Simulation summary

Compound & Space group & System & Theory & Remark & Result & measured \\
\hline
AlB (0001) surface & #160 & - & r2SCAN+rVV10 & - & γ$_{surf}$ 0.94 J/m² & - \\
BiPdTe & #198 & - & DFT (r2SCAN) & - & crystal density 9.68 g/cm3; ΔE vs. competing phases -29 meV/atom; cohesive energy per atom 3.23 eV/atom; electronic density of states at the Fermi level N(E$_{F}$) 0.46 per eV per atom & density 10 g/cm³ (michenerite, X-ray density, approximate) \\
ordered Cd$_{0.5}$Zn$_{0.5}$O & #122 & - & hybrid DFT (HSE06) & - & volume per atom 13.9 Å³/atom & - \\
RhTcV$_{6}$ (114) surface & #139 & - & DFT (r2SCAN) & - & γ$_{surf}$ 2.99 J/m² & - \\
Au$_{2}$C$_{2}$Ta$_{3}$ (0001) surface & #166 & slab: large & RPBE & - & *CO adsorption energy ΔE from RPBE -0.43 eV & - \\
Cs$_{8}$F$_{14}$H$_{8}$La$_{4}$Na$_{4}$O & #25 & - & an estimate of Ce³⁺'s light (r2SCAN+U ΔSCF and a learned potential's force constants) & - & estimated ΔE$_{Stokes}$(Ce³⁺) 0.29 eV; predicted full width at half maximum of each of the two Ce³⁺ emission sub-bands at 300 K 320 meV & - \\
SrPd2As2 & I4/mmm & - & DFT (r2SCAN) & - & crystal density 7.46 g/cm3; ΔE vs. competing phases 3 meV/atom; cohesive energy per atom 3.98 eV/atom; electronic density of states at the Fermi level N(E$_{F}$) 0.37 per eV per atom & - \\
Cd$_{2}$Hg (11$\bar{2}$2) surface & #164 & - & r2SCAN+rVV10 & perhaps lowered by a distortion & γ$_{surf}$ 0.63 J/m² & - \\
AcRhSi$_{3}$ (010) surface & #12 & - & DFT (r2SCAN) & - & work function 3.72 eV & - \\
MgN$_{4}$Si$_{2}$Zn & #7 & - & hybrid DFT (HSE06) & - & theoretical band-gap energy 4.97 eV & - \\
As$_{4}$Ga$_{4}$SZn & #160 & - & hybrid DFT (HSE06) & - & theoretical band-gap energy 1.35 eV & - \\
Al$_{4}$CuF$_{16}$H$_{15}$N$_{4}$ & #1 & - & r2SCAN+rVV10 & - & bulk modulus 54 GPa & - \\
CsZr14S12 & Cmmm & compare: mixture & RPBE & - & V$_{RPBE}$ 21.55 Å³/atom; E$_{form}$ (GGA-RPBE) -1.328 eV/atom & - \\
RbGaSe2 & C2/c & - & r2SCAN+rVV10 & - & bulk modulus 18 GPa & - \\
BrC$_{4}$IS$_{2}$Sc$_{8}$ & #25 & - & DFT (r2SCAN) & - & ΔH$_{f}$ -1.30 eV/atom & - \\
Ga$_{5}$O$_{6}$ & #12 & spin-unpolarized & DFT (r2SCAN) & - & theoretical band-gap energy 0.00 eV & - \\
B$_{2}$O$_{6}$Zn$_{3}$ & #167 & - & hybrid DFT (HSE06) & - & theoretical band-gap energy 3.90 eV & - \\
Mo$_{2}$Nb$_{3}$O$_{14}$Rb & #164 & - & hybrid DFT (HSE06) & - & theoretical E$_{g}$^dir 3.63 eV; theoretical band gap including spin-orbit coupling 3.59 eV; crystal density 3.52 g/cm3; ΔE vs. competing phases 27 meV/atom & - \\
NaCaSb & P-62m & - & hybrid DFT (HSE06) & - & theoretical E$_{g}$^dir 1.51 eV; theoretical band gap including spin-orbit coupling 1.37 eV & - \\
GeMo$_{2}$Nb$_{2}$S$_{8}$ & #64 & - & r2SCAN+rVV10 & - & net magnetization 0.00 Bohr magnetons per atom & - \\
D022 Pd$_{3}$Ta & - & - & DFT (r2SCAN) & - & crystal density 13.68 g/cm3; ΔE vs. competing phases -53 meV/atom; cohesive energy per atom 5.55 eV/atom; electronic density of states at the Fermi level N(E$_{F}$) 0.33 per eV per atom & - \\
NbTe$_{2}$ & #194 & - & r2SCAN+rVV10 & the magnetic order is undecided & net magnetization 0.30 Bohr magnetons per atom & - \\
BiLaPbY & #63 & - & DFT (r2SCAN) & - & ΔH$_{f}$ -0.92 eV/atom & - \\
O$_{7}$Rh$_{2}$Th$_{2}$ & #227 & - & the study of doping limits (r2SCAN, against HSE06's band edges) & - & p-type doping limit above the VBM -0.15 eV; n-type doping limit below the conduction band minimum 1.93 eV & - \\
PtV5F24 & P-1 & - & r2SCAN+rVV10 & - & theoretical band-gap energy 1.35 eV & - \\
Zn3AsTe2 & Cmc21 & - & DFT (r2SCAN) & - & net magnetization 0.00 Bohr magnetons per atom & - \\
PtS$_{4}$Ti (100) surface & #10 & - & r2SCAN+rVV10 & - & γ$_{surf}$ 0.06 J/m² & - \\
CuO$_{3}$P & #82 & - & hybrid DFT (HSE06) & - & net magnetization 0.00 Bohr magnetons per atom & - \\
Pa$_{3}$Pt (101) surface & #62 & - & DFT (r2SCAN) & - & work function 3.32 eV & - \\
Ba$_{3}$Ca$_{2}$Mo$_{2}$O$_{12}$Sr & #115 & - & hybrid DFT (HSE06) & - & crystal density 5.52 g/cm3; ΔE vs. competing phases 18 meV/atom & - \\
Pd9Ge2Si2Te4 & Cm & - & OFR2 & - & volume per atom 20.7 Å³/atom & - \\
BeCdTe$_{4}$Zn$_{2}$ & #121 & - & G0W0 with spin-orbit coupling & - & theoretical band-gap energy 2.56 eV & - \\